Calculated properties

| Compound | System | Method | Remark | Result |
|---|---|---|---|---|
| orthorhombic Sr3Sn2O7(100)/rhombohedral BaTiO3(11-20) heterointerface | - | r²SCAN+rVV10 with HSE06 band edges | - | band offset VBM(Sr3Sn2O7) − VBM(BaTiO3) 0.91 eV; band offset CBM(Sr3Sn2O7) − CBM(BaTiO3) 1.38 eV |
| Mo3Sr/a-HfO2 interface | - | r2SCAN meta-GGA | a learned potential made the glass | metal work function after separation from the dielectric 2.699 eV; W_sep (unrelaxed) 2.475 J m⁻² |
| orthorhombic PbZrO3(001) (distorted by relaxation)/cubic RuAl(100) junction | - | r²SCAN+rVV10 | it rests on a soft mode; an idealized interface; this method failed its lab check | inverse interface capacitance 1/Ci (ions relaxed) -0.1 m²/F; additional equivalent oxide thickness (EOT) including ionic relaxation 0.0 angstrom |
| hexagonal Mo2GaC(0001)/monoclinic La2Si2O7(001) junction | - | r²SCAN+rVV10 | - | minimum atom–atom distance between film and substrate 2.07 angstrom; interface dipole 1.41 eV |
| AuCu in contact with diamond(110) | - | r²SCAN with HSE06 band edges | this method failed its lab check | Schottky barrier Φn 3.99 eV; Schottky barrier Φp 1.31 eV |
| hexagonal Ti5Si3(0001)/rhombohedral Th3N4(0001) junction | - | r²SCAN+rVV10 | this method failed a lab check: work of separation | work of separation (WoS) 2.13 J m⁻² |
| Fm-3m Pd(111) on P63/mmc MoTe2(0001) | - | r²SCAN+rVV10 | - | minimum atom–atom distance between film and substrate 2.55 angstrom; interface dipole 0.87 eV |
| Pbca PdS2(001) on F-43m ZnSe(100) | - | r²SCAN+rVV10 | - | work of separation (WoS) 0.46 J m⁻²; minimum atom–atom distance between film and substrate 2.59 angstrom; interface dipole -0.54 eV |
| Sn(100)/BaO-terminated cubic perovskite-type BaZrO3(001) stack | - | r²SCAN+rVV10 with HSE06 band edges | - | Schottky barrier Φn 1.33 eV |
| hexagonal AlN(11-20)/cubic SiGe(110) junction | - | r²SCAN+rVV10 | - | work of separation (WoS) 1.93 J m⁻²; minimum atom–atom distance between film and substrate 1.79 angstrom; interface dipole -1.22 eV |
| Mo0.5W0.5Te2 on WSe2 | - | r²SCAN+rVV10 with HSE06 band edges | this method failed a lab check: barrier for holes | band offset VBM(WSe2) − VBM(Mo0.5W0.5Te2) -0.284 eV |
| hexagonal MnBi(10-10)/tetragonal AlInAs2(100) [zincblende (110)] junction | - | r²SCAN+rVV10 | - | minimum atom–atom distance between film and substrate 2.69 angstrom; interface dipole -0.14 eV |
| Pnma Ni2Si(001) on P42/mnm FeGa3(101) | - | r²SCAN+rVV10 | this method failed a lab check: work of separation | work of separation (WoS) 3.46 J m⁻² |
| Pnma Sr3SiO(001) on Pm-3m SrTiO3(110) | - | r²SCAN+rVV10 | - | work of separation (WoS) 1.09 J m⁻²; minimum atom–atom distance between film and substrate 2.47 angstrom; interface dipole -1.83 eV |
| IrO2 in contact with β-Ga2O3(100) | - | r2SCAN meta-GGA | - | interface energy per unit area 1.56 J m⁻² |
| Ag3Sn in contact with AlN(10-10) | - | r²SCAN with HSE06 band edges | this method failed its lab check | Schottky barrier Φn 2.91 eV; Schottky barrier Φp 2.70 eV |
| Ga in place of Si at the interface of TiN(001) on Si(001) | 1.35×10¹⁴ per cm² | r2SCAN meta-GGA | an idealized interface; this method failed its lab check | energy of the substitutional solute deep inside the Si region, relative to the primary interface site 1.21 eV; E(Si site, 7th Si atomic layer) − E(main interface site) 1.16 eV; solute energy relative to the main interface site (Si site, third atomic layer on the Si side) 0.69 eV; dopant energy on the Si lattice site in the second Si atomic layer from the interface, relative to the primary interface site 0.44 eV; energy change on moving the impurity from the main interface site to a substitutional site in the first silicon atomic layer 0.00 eV |
| trigonal Er2O2Se(01-11)/tetragonal Ga2AsP(100) [zincblende (110)] junction | - | r²SCAN+rVV10 | - | work of separation (WoS) 0.90 J m⁻²; minimum atom–atom distance between film and substrate 2.03 angstrom; interface dipole -1.23 eV |
| junction between La0.5Y0.5ScO3 and LaScO3 grown on KTaO3(001) | - | a dielectric-dependent hybrid + SOC | this method failed a lab check: barrier for electrons | band offset CBM(LaScO3) − CBM(La0.5Y0.5ScO3) -0.091 eV |
| MAX-phase V2GaC(0001)/rhombohedral RbLuSe2(10-14) junction | - | r²SCAN+rVV10 | this method failed a lab check: work of separation | work of separation (WoS) 1.47 J m⁻² |
| Pm-3m ScPt(110) on Fm-3m SrO(100) | - | r²SCAN+rVV10 | - | minimum atom–atom distance between film and substrate 2.03 angstrom; interface dipole 2.70 eV |
| Rh(111) on Ga2O3(100) (β-gallia structure) | - | r²SCAN+rVV10 | this method failed a lab check: a work of adhesion's change between two substrates | interfacial cleavage energy 0.99 J m⁻²; work of adhesion (capped at twice the metal surface energy) 0.99 J m⁻²; angle of contact 129 deg |
| Pnma Ni2Si(001) on P41212 SiO2(001) | - | r²SCAN+rVV10 | - | minimum atom–atom distance between film and substrate 1.65 angstrom |
| rhombohedral B13C2(01-12)/cubic CrN(100) junction | - | r²SCAN+rVV10 | - | minimum atom–atom distance between film and substrate 1.46 angstrom; interface dipole 1.39 eV |
| cubic LuS(100)/cubic Ba3SnO(100) junction | - | r²SCAN+rVV10 | - | work of separation (WoS) 1.53 J m⁻²; minimum atom–atom distance between film and substrate 2.09 angstrom; contact potential difference V_CPD -0.23 eV |
| chlorine interstitial at the HfSi2(010)/Si(001) interface | 1.69 × 10¹⁴ atoms per square centimeter | HSE06 hybrid DFT | another sort of site lies lower; the contact is strongly strained; a lone dopant may differ; an idealized interface; the same calculation in r2SCAN failed its lab check | energy change on moving from the main interface site to an interstitial site in the bulk of silicon 2.81 eV; ΔE (main interface site → interfacial interstitial site) 0.00 eV; dopant energy on the Si lattice site in the second HfSi2 atomic layer from the interface, relative to the primary interface site -0.13 eV; energy change on moving from the main interface site to an interstitial site in the interior of HfSi2 1.86 eV |
| F-43m SiC(111)B on Pmc21 InGaN2(100) [wurtzite (11-20)] | - | r²SCAN+rVV10 | - | work of separation (WoS) 3.04 J m⁻²; minimum atom–atom distance between film and substrate 1.52 angstrom; interface dipole 0.92 eV |
| NbB2 on β-Ga2O3(100) | - | r2SCAN meta-GGA | - | interface energy per unit area 1.93 J m⁻² |
| junction between K0.5Ag0.5NbO3 and KNbO3 grown on SrTiO3(001) | - | a dielectric-dependent hybrid + SOC | - | band offset VBM(K0.5Ag0.5NbO3) − VBM(KNbO3) 0.515 eV; calculated Eg(K0.5Ag0.5NbO3) 2.588 eV; calculated Eg(KNbO3) 2.983 eV |
| crystalline NbTiC2/a-ZrO2 interface, with 7 O/nm² at the interface | - | r²SCAN with HSE06 band edges | a learned potential made the glass; doubtful | Schottky barrier Φp 3.984 eV |
| 1L-arsenene on a CoSi2(110) electrode | - | r²SCAN+rVV10 with HSE06 band edges | the sheet didn't stay whole; this method failed a lab check: a barrier's change between two contacts, against spectra | Schottky barrier Φn 0.737 eV; Schottky barrier Φp 1.368 eV |
| cubic SrO(100)/anti-bixbyite Mg3P2(100) junction | - | r²SCAN+rVV10 | - | work of separation (WoS) 0.81 J m⁻²; minimum atom–atom distance between film and substrate 1.87 angstrom; interface dipole -0.71 eV |